Formula & Space group & Case & Method & Remark & Result \\
\hline
orthorhombic Ag$_{2}$ZnF$_{5}$(001) surface & #63 & 10.6 Å thick film & DFT-PBEsol & - & surface formation energy 0.2 J m⁻² \\
trigonal Ge$_{3}$Si$_{2}$C & #156 & - & DFT-r2SCAN & doubtful: the average over energy may be far from the value at the Fermi level itself, and can even change the other way & density of states within about 0.4 eV of the Fermi energy 0.108 states/eV per atom \\
tetragonal SrAl$_{6}$ & #123 & - & MACE-MPA-0 (machine-learned potential) & - & heat of formation 0.0 eV per atom \\
orthorhombic ordered K$_{2}$CuAs$_{0.5}$Sb$_{0.5}$ & #38 & neutral K vacancy (V$_\text{K}$) (site 2 of 2), calculated in a cell of 32 atoms & DFT-r2SCAN & doubtful & M$_{tot}$ per cell 0.457 μB; largest atomic spin magnetic moment 0.031 μB \\
orthorhombic ordered Al$_{0.5}$Ga$_{0.5}$BiO$_{4}$ & #71 & - & DFT-PBEsol & - & arithmetic mean of the Voigt and Reuss shear moduli 81.78 GPa; Young's modulus E in the Hill approximation 212.3 GPa; frequency of the highest optical mode at Γ in the computed cell 682.5 1/cm; enthalpy of mixing ΔH$_{mix}$ from the Cmmm end members GaBiO$_{4}$ and AlBiO$_{4}$ 1.296 meV per atom; Poisson's ratio from the Hill-averaged bulk and shear moduli 0.298; polycrystalline longitudinal sound velocity 6.080 km/s \\
tetragonal CrPd$_{4}$(001) surface & #87 & 5.8 Å thick film & r2SCAN+rVV10 & not the ground state; doubtful: it includes the strain energy of another functional's geometry & surface formation energy 2.0 J m⁻² \\
SrCaSi4 & I-4m2 & (100) surface, 4.3 Å film & DFT-HSE06 & - & theoretical energy gap 0.0 eV \\
monoclinic Ir$_{2}$Sn$_{3}$(110) surface & #15 & 10.3 Å thick film & BLYP & doubtful: it includes the strain energy of another functional's geometry & surface formation energy 0.9 J m⁻² \\
tetragonal Hf$_{2}$Ru(110) surface & #123 & 6.8 Å thick film & DFT (LDA) & - & theoretical energy gap 0.0 eV \\
Rb2CdNiF6 & Fm-3m & neutral F vacancy, 30-atom cell & DFT-r2SCAN & not the ground state & average outward relaxation of the first-neighbor shell around the defect -0.094 Å; max. displacement of host atoms 0.162 Å \\
tetragonal Y$_{3}$Au$_{2}$Zn(110) surface & #123 & 7.5 Å thick film & r2SCAN+SOC & - & surface formation energy 1.1 J m⁻² \\
cubic CaSiO$_{3}$ perovskite & - & Au-for-Ca substitution (Au$_\text{Ca}$), substitution level 1/8 & DFT (LDA) & doubtful: the moment doesn't fit the electron count, so bands are partly filled on this k-mesh & theoretical largest gap near E$_{F}$ 3.116 eV; theoretical HOMO-LUMO energy gap ΔE$_{HL}$ 0.000 eV \\
orthorhombic YPt$_{2}$Si(100) surface & #62 & 7.3 Å thick film & DFT-HSE06 & - & E$_{vac}$ − E$_{F}$ 4.8 eV \\
alpha-UOF$_{4}$ & - & neutral O vacancy (V$_\text{O}$), relative to the pure elements, supercell of 36 atoms & DFT-r2SCAN & doubtful: it includes the strain energy of another functional's geometry & ΔE$_{f}$ 0.7 eV \\
orthorhombic TiMoAl$_{4}$ & #74 & - & DFT-PBEsol & - & heat of formation -0.3 eV per atom \\
monoclinic RbO$_{3}$(001) surface & #14 & 11.2 Å thick film & EV93 & - & CBM depth below vacuum 2.9 eV \\
orthorhombic Y$_{5}$Ir$_{2}$Pb & #69 & neutral Y vacancy (V$_\text{Y}$) (site 2 of 3), relative to the pure elements, supercell of 32 atoms & r2SCAN+SOC & doubtful: it includes the strain energy of another functional's geometry & ΔE$_{f}$ 2.5 eV \\
Ti5As3 & P63/mcm & neutral As vacancy, 32-atom cell & DFT (LDA) & - & density of states within about 0.4 eV of the Fermi energy 0.936 states/eV per atom \\
HfCoGe & P-62c & Ir substituting for Co (next to 6 Ge and 3 Hf), 1 in 12 & DFT-HSE06 & - & density of states within about 0.4 eV of the Fermi energy 0.289 states/eV per atom \\
monoclinic Ca$_{8}$Mg$_{2}$Rh(001) surface & #12 & 6.7 Å thick film & DFT-r2SCAN & - & ⟨d$_{NN}$⟩ 3.075 Å; z$_{max}$ − z$_{min}$ of the slab's atomic positions 4.991 Å; minimum interatomic distance 2.781 Å \\
cubic CsB$_{3}$H$_{3}$ & #225 & neutral H vacancy (V$_\text{H}$), calculated in a cell of 28 atoms & DFT-r2SCAN & - & theoretical largest gap near E$_{F}$ 1.950 eV; theoretical HOMO-LUMO energy gap ΔE$_{HL}$ 1.950 eV \\
cubic Ca$_{4}$H$_{7}$F & #215 & - & DFT-HSE06 & - & heat of formation -1.0 eV per atom \\
Ca3YAl8 & P3m1 & Ti substituting for Ca (next to 12 Al and 4 Ca), 1 in 9 & MACE-MPA-0 (machine-learned potential) & - & ΔE$_{sub}$ 0.8 eV \\
hexagonal ScPd$_{2}$Zn$_{3}$ & #191 & Pt-for-Pd substitution (Pt$_\text{Pd}$), 25% Pt-doped & r2SCAN+SOC & - & density of states within about 0.4 eV of the Fermi energy 0.509 states/eV per atom \\